First-principles data

Crystal	Symmetry	Theory	Result
AuAsO3	C2/c	GGA-PBE	average distance from Au to its 2 nearest neighbors 2.019 Å
K4AgAuSb2	C2/m	GGA-PBE	average distance from Au to its 2 nearest neighbors 2.693 Å; average distance from Ag to its 2 nearest neighbors 2.717 Å
In2Ag5AuO4	Pm	GGA-PBE	average distance from Au to its 2 nearest neighbors 2.028 Å; average distance from Ag to its 2 nearest neighbors 2.105 Å
InAg2AuO2	P21/m	GGA-PBE	average distance from Au to its 2 nearest neighbors 2.033 Å; average distance from Ag to its 2 nearest neighbors 2.118 Å